Computed values

BaCu4S3 [Cmcm]
functional: HSE06
calculated band gap: 0.88 eV

Na2MnNpCl8 [P2/m]
functional: r2SCAN+U
quadrupole coupling size (Mn): 64.6 MHz
highest NQR line (Mn): 19.2 MHz

Fe₂RhAu [P4/mmm, No. 123]
functional: r2SCAN
reflectance (450 nm): 56 %
reflectance (550 nm): 61 %
reflectance (633 nm): 67 %
reflectance (650 nm): 67 %

MgZrSn [Pnma], 119Sn Mössbauer spectrum
functional: r2SCAN
isomer shift against CaSnO3 or SnO2 (Sn): 1.70 mm/s
quadrupole splitting (Sn): -0.79 mm/s
field gradient Vzz (Sn): 9.37 ×10²¹ V/m²
field gradient's asymmetry (Sn): 0.27

tetragonal MnCuAs [P4/nmm]
functional: r2SCAN
electrons per atom (filled shells, Mn 3d): 5.5
band centre from the Fermi level (filled shells, Mn 3d): -3.94 eV
electrons per atom (filled shells, Cu 3d): 9.7
band centre from the Fermi level (filled shells, Cu 3d): -4.00 eV
electrons per atom (filled shells, As 4s): 1.7
band centre from the Fermi level (filled shells, As 4s): -12.49 eV

C₄H₇ClN₂Na₂O₄S [Imma, No. 74]
functional: r2SCAN+rVV10
calculated least direct gap: 3.14 eV

Ca₆IrZn [Amm2, No. 38]
functional: r2SCAN
field gradient Vzz (Zn): 1.73 ×10²¹ V/m²
field gradient's asymmetry (Zn): 0.51
quadrupole coupling size (Zn): 5.10 MHz
highest NQR line (Zn): 1.46 MHz

MgCuP [P4/nmm]
functional: r2SCAN
elastic constant (C11): 190 GPa
elastic constant (C12): 25.4 GPa
elastic constant (C13): 74.9 GPa
elastic constant (C33): 171 GPa
elastic constant (C44): 66.0 GPa
elastic constant (C66): 20.3 GPa